Formula, Symmetry, Functional, Result
La2Pd4BiAs3, P-4m2, r²SCAN, color coordinate L* 74; CIELAB red-green coordinate a* 0.00; colour coordinate b* 1; metric chroma C*ab 1
Sc-Ti-Rh compound ScTiRh2, P4/mmm, r²SCAN, E_f -0.90 eV atom⁻¹
BiF3, Imm2, r2SCAN+rVV10, effective mass of holes in the a direction 1.1 m_e; hole effective mass along the b axis 2.0 m_e; mh* (∥ c) 11 m_e
ordered ZnI0.5Cl1.5, Pmm2, HSE06, calculated minimum vertical gap between the valence and conduction bands 3.19 eV; calculated SOC-corrected band gap 2.79 eV; calculated SOC-corrected minimum direct gap 3.05 eV
CCl2F2 (Freon 12), Fdd2, r2SCAN+rVV10, nearest-neighbour bond length d(C–F) 1.34 Å; nearest-neighbour bond length d(C–Cl) 1.76 Å
Ba-Cu-Zn-Sn compound Ba2CuZn3Sn4, P-4m2, r²SCAN, wavelength of the reflectance dip 720 nm; dip reflectivity R_dip 48 %
vanadium chromium germanide VCr2Ge, P4_2/mmc, r²SCAN, electronic density of states at the Fermi level N(EF) 0.49 per eV per atom
Au6Zn2In, C2/m, r²SCAN, "ε″ (interband, 0.5 eV) 99; ε″ (interband, 0.75 eV) 49; ε″ (interband, 1 eV) 33; ε″ (interband, 1.25 eV) 28; ε″ (interband, 1.5 eV) 20; ε″ (interband, 2 eV) 15"
La6In2CN, Fm-3m, r²SCAN, bulk modulus 64 GPa
Sr-Ir-Zn compound Sr3Ir2Zn4, C2/m, r²SCAN, "bare plasma frequency ωpl 3.11 eV; vF,rms 4.45 ×10⁵ m/s; product of resistivity and mean free path 24.0 ×10⁻¹⁶ Ω m²; minimum plasma frequency 2.53 eV; maximum plasma energy ħω_p 3.58 eV; resistivity–mean free path product along the best axis 18.7 ×10⁻¹⁶ Ω m²"
scandium zirconium manganese telluride Sc3Zr3MnTe2, P-62m, r²SCAN, E_f -0.62 eV atom⁻¹
TlGaSiF6, P3m1, r²SCAN, m* of holes parallel to the (001) plane 2.1 m_e; mh* (∥ c) 42 m_e